Simulation summary

Task: estimate the r²SCAN+rVV10 result for N-site C (C_N) in ReNCl4 (space group I4, #79) (1 in 4).
Answer: length of lattice vector a 8.171 Å, lattice constant c 4.015 Å, mean nearest-neighbor distance dNN of the dopant site 1.768 Å and relative change in mean atomic volume -0.352 %

Task: estimate the GGA-PBEsol result for a neutral O monovacancy (V_O) (site 2 of 2) in ScInGa2O6 (space group R3, #146) (40-atom cell, from the pure elements).
Answer: energy of formation 4.19 eV

Q: What does GGA-PBEsol give for an AlBN2(010) slab (space group Pmc2_1, #26) (20.1 Å film)?
A: The VBM depth below vacuum is 5.31 eV.

Q: What does r²SCAN give for a (001)-oriented film of MgS (about 10 Å thick, with Sn for the outermost Mg)?
A: The electron affinity χ is 3.58 eV.

Q: What does GGA-PBE give for Mo-site W (W_Mo) in MoGeSi (space group Cmcm, #63) (12.5% W)?
A: The length of lattice vector a is 4.643 Å, the lattice parameter b is 8.073 Å, the lattice constant c is 4.636 Å, the avg. dopant–NN distance (10 neighbors) is 2.681 Å and the relative change in mean atomic volume is 0.091 %.

Task: estimate the DFT-LDA result for Hf3Sn3N8 (space group R-3m, #166) (remark: doubtful: it includes the strain energy of another functional's geometry).
Answer: formation energy -1.00 eV atom⁻¹

Task: estimate the GGA-PBEsol result for face-centered cubic Ru.
Answer: density of states within about 0.4 eV of the Fermi energy 1.075 states/eV per atom

Task: estimate the r²SCAN+D3(BJ) result for a nanosheet of ordered SnS1.5Se0.5 (space group C2/m, #12) (2 layers) (remark: doubtful).
Answer: electron effective mass 0.37 m_0

Task: estimate the GGA-PBE result for Mn2IrAu (space group P4/mmm, #123) (remark: not the ground state).
Answer: magnetic moment per atom 1.80 μ_B/atom

Q: What does GGA-PBE give for Sr2HfPbO6 (space group P4/mmm, #123) (remark: doubtful: it includes the strain energy of another functional's geometry)?
A: The formation energy is -2.46 eV atom⁻¹.

Q: What does GGA-PBEsol give for Nb2CN (space group P4/mmm)?
A: The density of states within about 0.4 eV of the Fermi energy is 0.419 states/eV per atom.

Q: What does GGA-PBE give for a Co2Ni3Cu2(11-20) slab (space group R3m, #160) (5.0 Å film)?
A: The average nearest-neighbour interatomic distance is 2.404 Å, the slab thickness d between the centres of the outermost atoms is 3.732 Å and the shortest interatomic distance is 2.357 Å.

Q: What does GGA-PBEsol give for Ni-site Fe (Fe_Ni) in CoNiB (space group Ima2, #46) (1 in 8)?
A: The substitutional energy is -0.06 eV.

Q: What does GGA-PBE give for Zr2Ga (space group I4/mcm, #140)?
A: The density of states within about 0.2 eV of the Fermi energy is 0.941 states/eV per atom.

Q: What does PET-OMAD-S (machine-learned potential) give for a neutral Se monovacancy (V_Se) (next to 3 Ge) in GeSb2Se4 (space group R3m, #160) (28-atom cell, from the pure elements) (remark: doubtful: it includes the strain energy of another functional's geometry)?
A: The energy of formation is 1.62 eV.

Task: estimate the GGA-PBEsol result for CsRbAgSbCl6 (space group F-43m, #216).
Answer: transverse sound velocity vt of the polycrystalline aggregate 1.655 km s⁻¹ and Debye temperature (elastic) 179.9 K